Simulation summary

crystal & system & functional & remark & result \\
\hline
reaction Al(EtCp)* → Al* + (EtCp)* on Al-terminated NiAl(100) & - & harmonic transition-state theory on r²SCAN+rVV10//rev-vdW-DF2 & the same calculation in rev-vdW-DF2 missed its lab check on barriers; an adsorbate's ring lies on the surface, and has nearly left its metal; the barrier may be far too high, as the path may not begin at the reactant's lowest pose & log10 of the forward rate constant in s⁻¹ (200 °C) 8.8; log10 of the forward rate constant in s⁻¹ (300 °C) 9.8; log10 of the forward rate constant in s⁻¹ (400 °C) 10.5 \\
reaction Ir(Cp)* + H* → Ir* + CpH* on Ir(100) & - & harmonic transition-state theory on r²SCAN+rVV10//rev-vdW-DF2 & the same calculation in rev-vdW-DF2 missed its lab check on barriers; only an estimate, as no saddle converged & log10 of the forward rate constant in s⁻¹ (200 °C, per site at unit coverages) -13.8; log10 of the forward rate constant in s⁻¹ (300 °C, per site at unit coverages) -9.2; log10 of the forward rate constant in s⁻¹ (400 °C, per site at unit coverages) -6.0; log10 of the backward rate constant in s⁻¹ (300 °C, per site at unit coverages) -0.8 \\
the reaction CHCCCHCHC* → CCHCHC* + CHC* on Rh(211) precovered with 5.6 O per nm² & 1.07 nm² cell & harmonic transition-state theory on rev-vdW-DF2 & this method missed its lab check on clean surfaces' barriers; the layer rearranges into a higher form than its reference, and a lower one may exist; the search may have missed a lower arrangement of the layer & log10 of the forward rate constant in s⁻¹ (200 °C) 2.4; log10 of the forward rate constant in s⁻¹ (300 °C) 4.4; log10 of the forward rate constant in s⁻¹ (400 °C) 5.7; log10 of the backward rate constant in s⁻¹ (300 °C, per site at unit coverages) -0.2 \\
the reaction AlHCl* → AlH* + Cl* on Al-terminated D023-ZrAl3(110) & - & harmonic transition-state theory on rev-vdW-DF2 & this method missed its lab check on barriers & log10 of the forward rate constant in s⁻¹ (200 °C) 10.7; log10 of the forward rate constant in s⁻¹ (300 °C) 11.1; log10 of the forward rate constant in s⁻¹ (400 °C) 11.4; log10 of the backward rate constant in s⁻¹ (300 °C, per site at unit coverages) 10.7 \\
CH$_{3}$CH$_{2}$OH(ad) → CH$_{3}$CHOH(ad) + H(ad) on Cp/Ru(0001) (Cp precoverage 1.9 × 10¹⁴ cm⁻²) & slab cell with a surface area of 1.59 nm² & harmonic transition-state theory on r²SCAN+rVV10//rev-vdW-DF2 & the same calculation in rev-vdW-DF2 missed its lab check on clean surfaces' barriers & log10 of the forward rate constant in s⁻¹ (200 °C) 6.4; log10 of the forward rate constant in s⁻¹ (300 °C) 7.5; log10 of the forward rate constant in s⁻¹ (400 °C) 8.2; log10 of the backward rate constant in s⁻¹ (300 °C, per site at unit coverages) 5.4 \\
reaction MoO2(acac)2* → MoO2(CH3C(O)CC(CH3)O)(acac)* + H* on Mo(110) precovered with 9.1 O per nm² & 1.75 nm² cell, acac: acetylacetonate & harmonic transition-state theory on rev-vdW-DF2 & this method missed its lab check on clean surfaces' barriers; the barrier may be too high, as the path starts above the reactants' lowest state; may be too fast, as any rise to the separated fragments isn't counted & log10 of the forward rate constant in s⁻¹ (200 °C) 1.7; log10 of the forward rate constant in s⁻¹ (300 °C) 3.7; log10 of the forward rate constant in s⁻¹ (400 °C) 5.2; log10 of the reaction probability per collision from the gas (300 °C, if the layer doesn't block it) 0.0 \\